DFT results

Nb<sub>6</sub>Ru<sub>5</sub>Pt (space group No. 12) was studied in r²SCAN, where its color coordinate L* equals 83, its a* coordinate in CIELAB color space equals 0.00, its CIE 1976 b* coordinate equals 1 and its chroma C* equals 1. Within r²SCAN+U, MnNb<sub>3</sub>O<sub>8</sub> (space group No. 8) is found to have a Bader volume averaged over Mn sites of 10.8 Å³, a Bader volume averaged over Nb sites of 9.9 Å³ and a Bader volume averaged over O sites of 15.1 Å³. Within r²SCAN+rVV10, Ba<sub>8</sub>Rh<sub>2</sub>N (space group No. 12) is found to have a magnetic polarization J of 0.015 T and a Fermi-level spin polarization of -1 %. Y<sub>5</sub>Ga<sub>2</sub>Bi (space group No. 140) was studied in r²SCAN, where its electric field gradient V<sub>zz</sub> at Ga equals -4.47 ×10²¹ V/m², its EFG asymmetry (Ga) equals 0.07, its magnitude of the Ga quadrupole coupling constant equals 18.5 MHz, its highest Ga NQR frequency equals 9.25 MHz, its electric field gradient V<sub>zz</sub> at Bi equals -11.4 ×10²¹ V/m² and its EFG asymmetry (Bi) equals 0.00. Pd<sub>8</sub>ZnSi<sub>2</sub> (space group No. 12) was studied in r²SCAN, where its imaginary part of the dielectric constant due to interband transitions at 3 eV equals 11 and its imaginary part of the dielectric constant due to interband transitions at 5 eV equals 5.4. SrAu5 (space group R32) was studied in r²SCAN, where its imaginary part of the dielectric constant due to interband transitions at 0.5 eV equals 15, its imaginary part of the dielectric constant due to interband transitions at 0.75 eV equals 33, its imaginary part of the dielectric constant due to interband transitions at 1 eV equals 65, its imaginary part of the dielectric constant due to interband transitions at 1.25 eV equals 45, its imaginary part of the dielectric constant due to interband transitions at 1.5 eV equals 21 and its imaginary part of the dielectric constant due to interband transitions at 2 eV equals 11. Within r²SCAN+rVV10, PrSbTe (space group P4/nmm) is found to have a bare intraband plasma frequency ħω_p of 4.20 eV, an unscreened plasma energy (minimum over polarisation directions) of 1.07 eV, a lowest plasmon frequency of 15.53 eV, an absorptance averaged over the solar spectrum in the opaque limit of 52 %, a visible transmittance T<sub>vis</sub> at a film thickness of 10 nm of 54 % and a spectral width of the indefinite-permittivity range of 0.42 eV. Within r²SCAN+rVV10, Cu<sub>2</sub>P<sub>8</sub>Se<sub>3</sub>Br<sub>2</sub> (space group No. 57) is found to have a valence band DOS mass of 2.7 m0, a VB effective density of states at 300 K of 1.1e+20 cm⁻³ and an energy separation between the two highest valence bands of 0.00 eV. Within r²SCAN, Mg2PtCu (space group I-4m2) is found to have an intensity reflection coefficient at 450 nm of 48 %, an intensity reflection coefficient at 550 nm of 56 %, an intensity reflection coefficient at 633 nm of 69 % and an intensity reflection coefficient at 650 nm of 72 %. LaPrI6 (space group Amm2) was studied in r²SCAN+rVV10, where its electron effective mass equals 1.20 m0. Within r²SCAN, Sc<sub>6</sub>AsN<sub>2</sub>S<sub>3</sub> (space group No. 12) is found to have a cell volume per atom of 16.0 A^3/atom. The 193Ir Mössbauer spectrum of EuIrAgH<sub>6</sub> (space group No. 216) was studied in r²SCAN, where its isomer shift (IS) at the Ir site relative to Ir metal equals 0.37 mm/s and its quadrupole splitting (QS) at the Ir site equals 0.00 mm/s. Within r²SCAN, Y<sub>4</sub>Ge<sub>3</sub> (space group No. 220) is found to have an elastic constant C<sub>11</sub> of 153 GPa, an elastic constant C<sub>12</sub> of 30.6 GPa and an elastic constant C<sub>44</sub> of 38.2 GPa. Within r²SCAN, Na<sub>2</sub>BeGeAs<sub>2</sub> (space group No. 156) is found to have an electron effective mass for density of states calculations of 0.83 m0, a conduction band effective density of states N<sub>c</sub> at 300 K of 1.9e+19 cm⁻³, an energy of the next conduction band above the lowest one of 0.73 eV, a hole effective mass m<sub>h</sub>* of 0.65 m0, a valence band DOS mass of 3.6 m0 and a VB effective density of states at 300 K of 1.7e+20 cm⁻³. KLiZn<sub>2</sub>O<sub>3</sub> (space group No. 136) was studied in r²SCAN, where its ΔH<sub>f</sub> equals -1.70 eV atom⁻¹. Within r²SCAN, Hf<sub>2</sub>Zr<sub>4</sub>C<sub>3</sub>P<sub>3</sub> (space group No. 15) is found to have a Fermi-level DOS including spin-orbit effects of 0.41 per eV per atom and an atomisation energy per atom including spin-orbit effects of 6.86 eV atom⁻¹. TlSrIO<sub>6</sub> (space group No. 149) was studied in r²SCAN + spin-orbit coupling, where its spin splitting of the valence band equals 24 meV and its spin splitting of the conduction band equals 0.00 meV. Within r²SCAN, HfTiNbPt (space group No. 99) is found to have an unscreened plasma frequency of 5.34 eV, an rms band velocity at the Fermi level of 5.02 ×10⁵ m/s, a ρ<sub>0λ</sub> product of 9.05 ×10⁻¹⁶ Ω m², a lowest Drude plasma frequency of 4.17 eV, a ħω_p (max) of 5.84 eV and a ρλ along the most favorable axis of 7.62 ×10⁻¹⁶ Ω m². Within r²SCAN, Pd<sub>2</sub>Si (space group No. 166) is found to have a spectral width of the indefinite-permittivity range of 0.00 eV and an average interband dielectric loss factor ε″ over the 800–2500 nm band of 22. Within r²SCAN, AgGa6Al (space group P-1) is found to have a distance between nearest gallium atoms of 2.57 Å, a d<sub>NN</sub>(Ga–Al) of 2.59 Å and a d<sub>NN</sub>(Ag–Ga) of 2.67 Å. Within r²SCAN, La<sub>2</sub>Ir<sub>3</sub>GaSi<sub>4</sub> (space group No. 115) is found to have a modulus of rigidity of 41.2 GPa, a modulus of elasticity in tension of 113 GPa, a Poisson coefficient of 0.38, a mass density of 9.57 g/cm3, a bulk modulus of 151 GPa and an elastic anisotropy index Aᵁ of 0.79. VP<sub>4</sub>O<sub>12</sub> (space group No. 15) was studied in HSE, where its maximum magnitude of the atomic-sphere moment μ(V) equals 0.81 Bohr magnetons. Within r²SCAN, CoNi<sub>2</sub>Ir (space group No. 25) is found to have a volume-specific absorption cross-section σ<sub>abs</sub>/V of a small sphere in H₂O (400–700 nm) of 9.9 μm²/μm³ and a volume-specific absorption cross-section σ<sub>abs</sub>/V of a small sphere in H₂O (700–1350 nm) of 3.0 μm²/μm³. YPdAgIn (space group No. 216) was studied in r²SCAN, where its B<sub>0</sub> equals 98 GPa.